* hexagonal La2O3 in P-3m1, Sb on La's site, net spin 0 μB at charge +2 and 1 μB at charge +1, in a metastable form at charge +2: DD-r2SCAN (remark: one charge is never the lowest (negative U); such values missed their lab check) reorganization energy in charge state +2, from the optimized geometry of charge state +1 1.34 eV, Huang-Rhys parameter for charge state +2, from the relaxed geometry of charge state +1 53, effective vibrational quantum ħΩ at charge +2 along the generalized coordinate Q between charge states +2 and +1 21 meV, reorganization energy in charge state +1, from the optimized geometry of charge state +2 1.84 eV, Huang-Rhys parameter for charge state +1, from the relaxed geometry of charge state +2 58, effective vibrational quantum ħΩ at charge +1 along the generalized coordinate Q between charge states +2 and +1 29 meV
* C in Fd-3m, substitutional W impurity (W(C)), μ_tot(q = 0) = 2 μB, μ_tot(q = -1) = 1 μB: HISS (remark: such values missed their lab check) reorganization energy in charge state 0, from the optimized geometry of charge state -1 0.03 eV, Huang-Rhys parameter for charge state 0, from the relaxed geometry of charge state -1 0.34, effective vibrational quantum ħΩ at charge 0 along the generalized coordinate Q between charge states 0 and -1 83 meV, reorganization energy in charge state -1, from the optimized geometry of charge state 0 0.03 eV, Huang-Rhys parameter for charge state -1, from the relaxed geometry of charge state 0 0.34, effective vibrational quantum ħΩ at charge -1 along the generalized coordinate Q between charge states 0 and -1 83 meV
* ceria (CeO2) in Fm-3m, O-site vacancy (V(O)), μ_tot(q = +2) = 0 μB, μ_tot(q = +1) = 1 μB: hybrid DFT (HSE06) (remark: such values missed their lab check) reorganization energy in charge state +2, from the optimized geometry of charge state +1 0.85 eV, Huang-Rhys parameter for charge state +2, from the relaxed geometry of charge state +1 14, effective vibrational quantum ħΩ at charge +2 along the generalized coordinate Q between charge states +2 and +1 57 meV, reorganization energy in charge state +1, from the optimized geometry of charge state +2 0.67 eV, Huang-Rhys parameter for charge state +1, from the relaxed geometry of charge state +2 12, effective vibrational quantum ħΩ at charge +1 along the generalized coordinate Q between charge states +2 and +1 50 meV
* zinc-blende GaP in F-43m, Ga on P's site, net spin 3 μB at charge +1 and 2 μB at charge 0: DFT (r2SCAN) (remark: the spin is unsure; a lower electronic state was found; such values missed their lab check) reorganization energy in charge state +1, from the optimized geometry of charge state 0 0.23 eV, Huang-Rhys parameter for charge state +1, from the relaxed geometry of charge state 0 12, effective vibrational quantum ħΩ at charge +1 along the generalized coordinate Q between charge states +1 and 0 19 meV, reorganization energy in charge state 0, from the optimized geometry of charge state +1 0.27 eV, Huang-Rhys parameter for charge state 0, from the relaxed geometry of charge state +1 12, effective vibrational quantum ħΩ at charge 0 along the generalized coordinate Q between charge states +1 and 0 22 meV
* α-Al2O3 in R-3c, Ta on the Al site (Ta(Al)), μ_tot(q = -1) = 3 μB, μ_tot(q = -2) = 2 μB: HISS (remark: from an extrapolated curve; such values missed their lab check) reorganization energy in charge state -2, from the optimized geometry of charge state -1 2.67 eV
* wurtzite AlN, C–vacancy defect pair (C(N)–V(Al)), total magnetic moment 0 μB for q = 0 and 1 μB for q = -1, metastable configuration at q = 0: hybrid DFT (HSE06) (remark: one charge is never the lowest (negative U); the same atoms are lower as another defect; a lower electronic state was found; such values missed their lab check) reorganization energy in charge state 0, from the optimized geometry of charge state -1 0.45 eV, Huang-Rhys parameter for charge state 0, from the relaxed geometry of charge state -1 7.1, effective vibrational quantum ħΩ at charge 0 along the generalized coordinate Q between charge states 0 and -1 46 meV, reorganization energy in charge state -1, from the optimized geometry of charge state 0 0.47 eV, Huang-Rhys parameter for charge state -1, from the relaxed geometry of charge state 0 6.7, effective vibrational quantum ħΩ at charge -1 along the generalized coordinate Q between charge states 0 and -1 55 meV
* β-N4Si3, Si–H defect pair (Si(N)–H(i)), 3-coordinate N site, mean N–Si bond length 1.74 Å, spin-only moments 0 μB (charge 0) and 1 μB (charge -1): hybrid DFT (HSE06) (remark: one charge is never the lowest (negative U); such values missed their lab check) reorganization energy in charge state 0, from the optimized geometry of charge state -1 1.78 eV, reorganization energy in charge state -1, from the optimized geometry of charge state 0 1.05 eV
* alpha-quartz SiO2 in P3221, interstitial F, net spin 0 μB at charge +1 and 1 μB at charge 0, in a metastable form at charge +1: HISS (remark: the same atoms are lower as another defect; from an extrapolated curve; such values missed their lab check) reorganization energy in charge state +1, from the optimized geometry of charge state 0 4.22 eV
* BN in F-43m, B interstitial (B(i)), μ_tot(q = +3) = 0 μB, μ_tot(q = +2) = 1 μB: DFT (r2SCAN) (remark: one charge is never the lowest (negative U); from an extrapolated curve; such values missed their lab check) reorganization energy in charge state +2, from the optimized geometry of charge state +3 2.54 eV
* beta-Ga2O3 in C2/m, Sr on Ga's site, on the Ga site with 6 O neighbours at a mean 2.00 Å, net spin 1 μB at charge +2 and 2 μB at charge +1: hybrid DFT (HSE06) (remark: the same atoms are lower as another defect; the spin is unsure; may be a broken-symmetry spin state; from an extrapolated curve; such values missed their lab check) reorganization energy in charge state +2, from the optimized geometry of charge state +1 1.04 eV, Huang-Rhys parameter for charge state +2, from the relaxed geometry of charge state +1 24
* monoclinic HfO2 in P21/c, Si on Hf's site next to W on Hf's site, net spin 2 μB at charge -2 and 1 μB at charge -3, in a metastable form at charge -2: DD-r2SCAN (remark: the pair isn't bound at some charges; such values missed their lab check) reorganization energy in charge state -2, from the optimized geometry of charge state -3 0.86 eV, Huang-Rhys parameter for charge state -2, from the relaxed geometry of charge state -3 18, effective vibrational quantum ħΩ at charge -2 along the generalized coordinate Q between charge states -2 and -3 40 meV, reorganization energy in charge state -3, from the optimized geometry of charge state -2 0.76 eV, Huang-Rhys parameter for charge state -3, from the relaxed geometry of charge state -2 17, effective vibrational quantum ħΩ at charge -3 along the generalized coordinate Q between charge states -2 and -3 37 meV
* tetragonal GeO2, Co on the Ge site (Co(Ge)), total magnetic moment 0 μB for q = -1 and 1 μB for q = -2, metastable configuration at q = -2: HISS (remark: a lower electronic state was found; such values missed their lab check) reorganization energy in charge state -1, from the optimized geometry of charge state -2 1.23 eV, Huang-Rhys parameter for charge state -1, from the relaxed geometry of charge state -2 17, effective vibrational quantum ħΩ at charge -1 along the generalized coordinate Q between charge states -1 and -2 70 meV, reorganization energy in charge state -2, from the optimized geometry of charge state -1 1.24 eV, Huang-Rhys parameter for charge state -2, from the relaxed geometry of charge state -1 17, effective vibrational quantum ħΩ at charge -2 along the generalized coordinate Q between charge states -1 and -2 67 meV
* bixbyite In2O3 in Ia-3, Se on the O site (Se(O)), μ_tot(q = +6) = 0 μB, μ_tot(q = +5) = 1 μB: DD-r2SCAN (remark: it has rearranged away from the named sites; one charge is never the lowest (negative U); an unsure charge correction; from an extrapolated curve; such values missed their lab check) reorganization energy in charge state +5, from the optimized geometry of charge state +6 2.25 eV
* tetragonal SrTiO3 in I4/mcm, Os on Ti's site, net spin 0 μB at charge +4 and 1 μB at charge +3: DD-r2SCAN (remark: depends on the cell's size; may include a distortion of the host itself; such values missed their lab check) reorganization energy in charge state +4, from the optimized geometry of charge state +3 0.75 eV, Huang-Rhys parameter for charge state +4, from the relaxed geometry of charge state +3 16, effective vibrational quantum ħΩ at charge +4 along the generalized coordinate Q between charge states +4 and +3 36 meV, reorganization energy in charge state +3, from the optimized geometry of charge state +4 0.78 eV, Huang-Rhys parameter for charge state +3, from the relaxed geometry of charge state +4 16, effective vibrational quantum ħΩ at charge +3 along the generalized coordinate Q between charge states +4 and +3 37 meV
* sphalerite-type CdTe, Cr on the Cd site (Cr(Cd)), μ_tot(q = +1) = 3 μB, μ_tot(q = 0) = 4 μB: DD-r2SCAN (remark: from an extrapolated curve; such values missed their lab check) reorganization energy in charge state +1, from the optimized geometry of charge state 0 0.20 eV, Huang-Rhys parameter for charge state +1, from the relaxed geometry of charge state 0 22
* hexagonal GaN, B–vacancy defect pair (B(Ga)–V(N)), μ_tot(q = +3) = 0 μB, μ_tot(q = +2) = 1 μB: HISS (remark: one charge is never the lowest (negative U); such values missed their lab check) reorganization energy in charge state +3, from the optimized geometry of charge state +2 1.07 eV, Huang-Rhys parameter for charge state +3, from the relaxed geometry of charge state +2 45, effective vibrational quantum ħΩ at charge +3 along the generalized coordinate Q between charge states +3 and +2 21 meV, reorganization energy in charge state +2, from the optimized geometry of charge state +3 1.10 eV, Huang-Rhys parameter for charge state +2, from the relaxed geometry of charge state +3 43, effective vibrational quantum ħΩ at charge +2 along the generalized coordinate Q between charge states +3 and +2 23 meV